Simulation summary

formula & space group & system & theory & remark & result \\
\hline
orthorhombic TaRuRh$_2$ & Cmcm, orthorhombic & - & rVV10 & - & D(E) averaged from about 0.4 eV below to about 0.4 eV above E$_F$ 0.889 states/eV per atom; energy of mixing ΔE$_{mix}$ (reference states: TaRh$_3$ and TaRu$_3$, both in space group P63/mmc) -5.772 meV atom⁻¹ \\
BaScCuSe3 & Cmcm & Cl substituting for Se (4-fold site), 1 in 18 & r²SCAN+SOC & doubtful: it includes the strain energy of another functional's geometry & substitutional energy 0.33 eV \\
monoclinic K$_2$NH$_5$ & Cm, monoclinic & - & PBEsol & - & direction-averaged optical dielectric constant 2.665; isotropically averaged refractive index n(λ → ∞) 1.633 \\
monoclinic In$_2$Al$_5$As$_7$ & Cm, monoclinic & $\mathrm{In_{As}}^{0}$ (site 7 of 7), relative to the pure elements, supercell of 42 atoms & r²SCAN+D4 & - & formation enthalpy 3.59 eV \\
monoclinic Al$_2$Ti$_2$GeO$_9$ & C2/m, monoclinic & $\mathrm{S_{O}}$ (site 3 of 7), 1 in every 18 substituted & r²SCAN & - & substitutional energy 3.01 eV \\
trigonal Sn$_2$WMoS$_8$ & P3m1, trigonal & $\mathrm{V_{Sn}}^{0}$ (site 1 of 2), relative to the pure elements, supercell of 36 atoms & optB88-vdW & doubtful: it includes the strain energy of another functional's geometry & formation enthalpy 2.01 eV \\
trigonal IrCo$_8$Ni$_3$ & P3m1, trigonal & - & r²SCAN & - & ΔE$_f$ 0.03 eV atom⁻¹ \\
(0 0 1)-oriented orthorhombic MnAl$_2$Ge surface & Cmcm, orthorhombic & d$_{slab}$ = 7.9 Å & LDA & - & computed energy band gap 0.00 eV \\
hexagonal Sc$_3$PdPt$_2$Sn$_3$ & P-62m, hexagonal & - & PBEsol & - & computed energy band gap 0.00 eV \\
(1 0 0)-oriented orthorhombic SrO$_3$ surface & Aea2, orthorhombic & d$_{slab}$ = 11.7 Å & HSE06 & - & surface energy γ 0.48 J/m^2 \\
tetragonal Cs$_2$InCrI$_2$Cl$_4$ & I4/mmm, tetragonal & - & HSE06 & - & largest single-site spin moment (m$_{max}$) 2.994 μ_B \\
(0 0 1)-oriented triclinic Sn$_2$HgBi$_2$ surface & P-1, triclinic & d$_{slab}$ = 5.7 Å & LDA & - & workfunction 4.56 eV \\
Nb2WSe2Te4 & P3m1 & neutral W-on-Te antisite (site 4 of 4), 36-atom cell, from the pure elements & HSE06 & doubtful: it includes the strain energy of another functional's geometry & formation enthalpy 3.57 eV \\
tetragonal ZrPt$_2$Ag & I4/mmm, tetragonal & - & PBEsol & - & D(E) averaged from about 0.4 eV below to about 0.4 eV above E$_F$ 0.353 states/eV per atom \\
Mg2Sc3Hf & P4/mmm & Cu substituting for Mg, 1 in 8 & r²SCAN & - & substitutional energy 0.25 eV \\
monoclinic AgZn$_4$ & C2/m, monoclinic & - & PET-MAD-S 1.6 (machine-learned potential) & - & bulk modulus B 84 GPa \\